First-principles data

hexagonal lanthanum sesquioxide [No. 164], complex formed by the H interstitial and a La monovacancy (H_i–V_La), lowest-energy structure taken separately for each charge | HSE06 (remark: the pair may not be bound; not checked against measurements) | strain derivative of the defect formation energy, dE_f/dε, for biaxial tension in the (001) plane, q = -4, EF at the VBM -287 meV/% | rate of change of the formation energy with uniaxial-stress tensile strain along [100], q = -4, Fermi energy at the valence band edge, lowest value over orientations -53 meV/% | upper limit over orientations of the formation energy vs. tensile strain slope, uniaxial stress along [100], charge -4, Fermi energy at the valence band edge -41 meV/%
bare NiSi (010) substrate (Pnma axes, b < a, c), intact adsorbed Co(CO)3(NO), at a coverage of 0.89/nm² | r²SCAN on r²SCAN+rVV10 geometries (remark: the thin slab distorts; the surface is metastable, as it has a lower form; partly dissociated, with a bond stretched by over 18%; a bond of the surface opens) | surface work function in the presence of the adsorbate 5.16 eV
Ge(100)-(2×1), with one H on each dimer atom, reaction GeCl4 → GeCl3* + Cl*, 1.28 nm² cell | ωB97M-V//r²SCAN+rVV10 (remark: not checked against measurements) | energy of the adsorbed products relative to the separated reactants -0.82 eV
hydroxylated monoclinic HfO2 (-111) facet with 2.3 terminal OH and 2.3 μ-OH groups per nm², O atom (in C9H24HfN3O3; bonded to H and O; donating an H bond to O) of the adsorbed product of the step O-Hf(NEtMe)3* + O3 → O-Hf(NEtMe)2(NMeCHMe-OOOH)* (earlier: Hf(NEtMe)4 binds at O-H and loses NEtMe as HNEtMe), at a coverage of 0.76/nm² | HSE06 ΔSCF on r²SCAN+rVV10 geometries (remark: its lab check passed, but had no case like this; the product may have lower forms; less sure, as electrons probably drifted into a level that the hole pulls down) | O 1s core ionization energy (relative to the vacuum level of the surface with no adsorbate, calibrated using one experimental peak) 539.32 eV | O 1s BE shift from the substrate signal 4.13 eV
gas-phase DI channel e⁻ + ScOBr → 2e⁻ + ScBr⁺ + O | r²SCAN-D4//ωB97X-D3(BJ) (remark: not checked against measurements) | reaction threshold energy from thermochemistry at 0 K 13.78 eV
4H-SiC (P63mc) with As on 2.08% of the C sites (1.0×10²¹ cm⁻³), periodic array of neutral dopants, site beside 4 Si (hexagonal), at the undoped r2SCAN lattice, site symmetry 3m, no spin-orbit coupling | HSE06 on r²SCAN geometries (remark: this method missed its lab check; another form is close in energy, and other methods may prefer it) | optical (conductivity) effective mass of electrons 0.431 mₑ | unscreened plasma energy ħω_p 1.80 eV
a-WO3 surface (4.1 OH nm⁻²) representing the native oxide of tungsten, methoxo(methyl)bis(methylcyclopentadienyl)hafnium adsorbed, cell footprint 1.46 nm² | transition-state theory on HSE06-D3(BJ)//r²SCAN+rVV10 (remark: not checked against measurements; one patch of a glass that a learned potential made) | Arrhenius desorption activation energy of the intact molecule at 250 °C 1.33 eV | decadic logarithm of the molecular desorption rate constant in s⁻¹ at 150 °C 5.3 | decadic logarithm of the molecular desorption rate constant in s⁻¹ at 250 °C 8.4 | decadic logarithm of the molecular desorption rate constant in s⁻¹ at 350 °C 10.4 | decadic logarithm of the molecular desorption rate constant in s⁻¹ at 450 °C 11.9
t-BaTiO3(001) (space group P4mm) between Ir-terminated IrAl(001) electrodes in short circuit, 16 cation planes thick, ending in TiO2 below and BaO above, CsCl-type IrAl strained to fit the film, abrupt single-domain model, at the top electrode | LDA on r²SCAN+rVV10 geometries (remark: the same calculation in r2SCAN+rVV10 missed its lab check; the electrode is strained by up to 6.2%; a band edge may be pinned at the Fermi level; carriers spilled into the film in r2SCAN+rVV10, so barriers and fields reflect a pinned band edge, not the interface; includes any change in the interface's bonding) | switching-induced shift of the electron injection barrier (P away from minus toward the electrode) -0.77 eV
gaseous AlCl(NiPr2), name: chloro(diisopropylamido)aluminium | ωB97X-D3(BJ) | Hirshfeld partial charge on aluminum 0.37 e | Hirshfeld partial charge on chlorine -0.23 e | Hirshfeld charge on the diisopropylamido ligand -0.15 e | integrated spin density on the Al atom (Hirshfeld partitioning) 0.80 | integrated spin density on the Cl atom (Hirshfeld partitioning) 0.10 | Hirshfeld spin population on the diisopropylamido ligand 0.10
bare W(110), reaction Mo(CO)6 → Mo(CO)5* + CO* at a full inhibitor layer of butanal (bound by butanal → C4H7O* + ½ H2; 4.0 per nm²), 1.48 nm² cell, gas at 10 Pa | transition-state theory on rev-vdW-DF2//r²SCAN+rVV10 (remark: not checked against measurements; from a constrained structure, not a true saddle; the inhibitors move aside, over an unknown barrier; the product can fall back, so it assumes a further step that takes 1 s; with estimated vibrations) | log10 of the site-normalised net rate (s⁻¹) at 150 °C, parallel reactions not considered -15.7 | log10 of the site-normalised net rate (s⁻¹) at 250 °C, parallel reactions not considered -13.4 | log10 of the site-normalised net rate (s⁻¹) at 350 °C, parallel reactions not considered -13.2
F on O's site in amorphous In-Ga oxide (In:Ga = 2:1), at an O site originally bonded to Ga at 1.85 Å, In at 2.07 Å, In at 2.11 Å | r²SCAN (remark: a learned potential made the glass; not checked against measurements; one site in one model; may include the glass's own relaxation; in a larger cell the conduction band may take its electrons) | (+1/-1) CTL below the CBM -1.36 eV
solid Zn(tmeda)(OAc)2, molecular crystal, space group C2/c, 2 formula units per primitive cell | rev-vdW-DF2 | density ρ 1.513 g/cm³ | lattice parameter along the unique axis 7.221 Å
the reaction MoH2(Cp)* → MoH(Cp)* + H* on Si-terminated Mo3Si(110) | optB88-vdW//rev-vdW-DF2 (remark: the same calculation in rev-vdW-DF2 missed its lab check) | Ea from the adsorbed reactant 0.12 eV
polar orthorhombic (Pca21) Hf0.5Zr0.5O2 with Lu on 6.25% of the cation sites and compensating vacancies on 1.56% of the O sites, stress-free, one quasi-random Hf15Zr15Lu2O63 cell, uniform polarization reversal with the polar and spacer layers swapping roles | LDA (remark: not checked against measurements) | polarization switching barrier 45.0 meV per formula unit | energy difference between the reversed and initial states at fixed dopant positions 15.8 meV per formula unit | switched charge density along c divided by two (Ps) 51.8 μC/cm2
amorphous In-Ga-Zn oxide (In:Ga:Zn = 5:1:3), O atom (neighbours In at 2.13 Å (which has 5 O), In at 2.14 Å (5 O), In at 2.21 Å (6 O), In at 2.24 Å (6 O); 3.0 Å from the defect) at interstitial H (charge -1; as H on metal; nearest metals In at 2.0 Å, In at 2.0 Å, Zn at 2.4 Å, Zn at 2.8 Å and In at 3.6 Å) | LAK ΔSCF on r²SCAN geometries (remark: not checked against measurements; a learned potential made the glass; usually not the lowest form at this charge; without the cell's charged background, about 0.2 eV higher per unit of positive charge) | O 1s core-level shift (CLS) from the mean O binding energy in the pristine film -0.03 eV
H/GaN(0001) (adsorbed H outside the reacting site, 1 Al atom in the nearest like top-layer site not bonded to it), reaction NH3(g) + CH3* → NH2* + CH4(g) (exchange with a surface group; the molecule's H atom bonds to the surface group's C atom, and the rest of the molecule stays on the surface) at a surface Ga atom, H on 3 of every 4 surface atoms, including a neighbouring Ga, 1.05 nm² slab cell | r²SCAN+rVV10 | TS distance between the H and C atoms that become bonded 1.26 Å | d(N–H) at the TS (bond cleaved) 1.56 Å | d(Ga–C) at the TS (bond cleaved) 2.24 Å | lower bound on the TS imaginary frequency 793 cm⁻¹